With r2SCAN, we obtain for the As_Te⁰ defect in a sheet of AsClTe (simulation box of 36 atoms) a theoretical largest energy gap near the Fermi level of 1.834 eV and a theoretical electronic gap between occupied and empty levels of 0.000 eV. Calculations on the V_Sb⁰ defect (site 2 of 2) in monoclinic Cs₄O₅Sb₂ [Cm] (simulation box of 44 atoms) with PBEsol yield a mean radial displacement of the defect's first coordination shell (positive outward) of 0.321 Å and a maximum host-atom displacement of 1.194 Å. With PBEsol, we obtain for the (100) orthorhombic MnN₃Zn₂ surface [Cmc2₁] (film thickness 9.4 Å) (remark: not the ground state) a surface energy of 1.11 J/m². With mTASK, we obtain for a 2D form of 4H-Br₂Cd (thickness of 4 layers) a conduction band minimum below the vacuum level of 2.66 eV.